First-principles data

1. amorphous SiO2 with 4.1 OH/nm², reaction O-H* + WCl5 → O-WCl4* + HCl at a full inhibitor layer of (dimethylamino)trimethylsilane (bound by SiMe3(NMe2) + H* → SiC3H9* + C2H7N; 2.8 per nm²), less one molecule per cell,, 1.45 nm² cell, gas at 10 Pa: transition-state theory on HSE06-D3(BJ)//r2SCAN+rVV10 (remark: not checked against measurements; one patch of a glass that a learned potential made; the slab has a lower form; with estimated vibrations) Arrhenius activation energy for desorption of the gaseous product at 400 °C 0.44 eV, log10 k in s⁻¹ for the product desorption step at 400 °C 12.3
2. non-crystalline Si3N4 with 4.3 surface NH2 and 4.3 surface NH per square nanometer, reaction C6H5S* + H* → PhSH at a full inhibitor layer of benzenethiol (bound by PhSH + NH2* → C6H5S* + NH3; 3.4 per nm²), 1.16 nm² cell: transition-state theory on optB88-vdW//r2SCAN+rVV10 (remark: r2SCAN+rVV10 missed its lab check on layers' densities and losses; its edge-sharing tetrahedra may be unusually reactive; one patch of a glass that a learned potential made; the slab has a lower form; with estimated vibrations) Arrhenius activation energy for desorption of the gaseous product at 250 °C 0.90 eV, log10 k in s⁻¹ for the product desorption step at 250 °C 8.1
3. amorphous HfO2 with 6.7 OH/nm², reaction [C6H5S]* + HfCl4 → Cl* + [C6H5S]HfCl3 at a full inhibitor layer of benzenethiol (bound by PhSH + OH* → C6H5S* + H2O; 4.2 per nm²), less one molecule per cell,, 1.19 nm² cell, gas at 10 Pa: transition-state theory on r2SCAN+rVV10 (remark: not checked against measurements; in the adsorbed product the ligand only bridges to the surface; one patch of a glass that a learned potential made; with estimated vibrations) Arrhenius activation energy for desorption of the gaseous product at 250 °C 0.92 eV, log10 of the prefactor of desorption of the gaseous product in s⁻¹ at 250 °C 20.0, log10 k in s⁻¹ for the product desorption step at 250 °C 11.2